First-principles data

When orthorhombic Ni2Ca2O5(130) in #55 is calculated with DFT (r2SCAN), the surface formation energy is 1.09 J/m².
When cubic CuLiO2 in #227 is calculated with r2SCAN+U, the heat of formation is -1.25 eV per atom.
We ran r2SCAN+U on orthorhombic FeMgSb4O12 in #65 and found that its computed bandgap is 0.26 eV.
We ran r2SCAN+DMFT at 600 K with a fixed double counting, paramagnetic on B2 FeCo in Pm-3m (double counting: fixed, bands: r2scan, kelvin: 600) and found that its band gap of the paramagnetic state from DMFT is 0.0 eV, its DMFT long-time local moment along one axis in the paramagnetic state, maximum over sites is 2.37 μB and its largest instantaneous local magnetic moment along one axis from DMFT is 2.65 μB. In experiments on FeCo (phase not stated), the band gap is 0 eV (metallic, no gap).
When alpha-Al2O3(0001) in #167 is calculated with r2SCAN+rVV10, the surface formation energy is 2.12 J/m². Experimentally, Al2O3 (R-3c) has a mean surface energy of 1 J/m² (from equilibrium with liquid nickel, sessile drop).
When tetragonal ZnPd2Ni(001) in #123 is calculated with DFT (r2SCAN), the surface formation energy is 1.75 J/m².
When rhombohedral ScTlTe2 in #166 is calculated with DFT (r2SCAN), the heat of formation is -1.09 eV per atom.
We ran r2SCAN+rVV10 on tetragonal Mn2ScSi2 in #139 and found that its mass density is 4.80 g/cm3, its E_hull (compound itself excluded from the hull) is -11 meV per atom, its cohesive energy E_c is 4.75 eV per atom and its total density of states (TDOS) at E_F is 0.39 per eV per atom.
We ran r2SCAN+rVV10 on tetragonal Hf2GeAs3 in #115 and found that its heat of formation is -0.82 eV per atom.
We ran DFT (r2SCAN) on monoclinic Pd5C3Bi in #8 and found that its volume per atom is 14.2 A^3/atom.
When orthorhombic SrGePN3 in #36 is calculated with DFT (r2SCAN), the volume per atom is 15.1 A^3/atom.
We ran DFT (r2SCAN) on orthorhombic CuZrSc2 in #63 and found that its volume per atom is 20.7 A^3/atom.
We ran r2SCAN+rVV10 on monoclinic CrSiTeO7 in #14 (remark: the magnetic order is undecided) and found that its max. atomic moment is 1.68 μB, its magnetisation μ_0M is 0.22 T and its min(E_non-FM) − E_FM is 0.0 meV per magnetic atom.
When InZr2TiN5 in Pnma is calculated with DFT (r2SCAN), the computed E_g (direct) is 1.52 eV.
We ran DFT (r2SCAN) on monoclinic PdCoCrSrP3 in #11 and found that its max. atomic moment is 2.86 μB, its magnetisation μ_0M is 0.32 T, its absolute DOS spin polarization at E_F is 55 % and its min(E_non-FM) − E_FM is 26.4 meV per magnetic atom.
We ran DFT (r2SCAN) on orthorhombic ordered Cd0.5Zn0.5S(100) in #26 and found that its surface formation energy is 0.44 J/m².